DFT-r2SCAN predicts that NaCa₃GaSb₂Te₂ (#14) has a volume of 30.4 Å³ per atom.
DFT-r2SCAN predicts that NaRhSi (#129) has a volume of 18.8 Å³ per atom.
DFT-r2SCAN predicts that Hf₂₆O₄₉Se₃ (#1) has a volume of 12.1 Å³ per atom.
DFT-r2SCAN gives GeSi (R-3m) a volume of 21.4 Å³ per atom.
HSE06+D3 predicts that BSe (R3m) has a volume of 15.4 Å³ per atom.
DFT-r2SCAN predicts that Y₅Ni₂Sb (#140) has a volume of 24.5 Å³ per atom.
r2SCAN+rVV10 predicts that ordered Sn₀.₁₂₅Si₀.₈₇₅ (#63) has a volume of 21.4 Å³ per atom.
DFT-r2SCAN predicts that ordered TiGe₀.₅Si₁.₅ (#38) has a volume of 14.7 Å³ per atom.
DFT-PBEsol gives Mg₂RhSb₃O₁₀(OH)₂ (#2) a volume of 11.9 Å³ per atom.
DFT-r2SCAN predicts that Mg₂Ni₂Ir₁₁Cu₃Zn₂ (#25) has a volume of 13.6 Å³ per atom.
DFT-r2SCAN predicts that Ga4Ir5SiO20 (Cmmm) has a volume of 10.2 Å³ per atom.
DFT-r2SCAN gives CuMnS₂ (#62) a volume of 17.5 Å³ per atom.